## Bi2Sb2SeTe5 in Imm2
SevenNet-0 (machine-learned potential) results
frequency of the highest optical mode at Γ in the computed cell: 124.2 cm⁻¹

## Ti2Nb2GaC3 in P63/mmc
PBEsol results
D(E) averaged from about 0.4 eV below to about 0.4 eV above EF: 0.449 states/eV per atom
shear modulus (VRH average): 144.2 GPa
modulus of elasticity (Hill average): 350.5 GPa
elastic constant C11: 418.9 GPa
elastic constant C12: 103.4 GPa
elastic constant C13: 121.5 GPa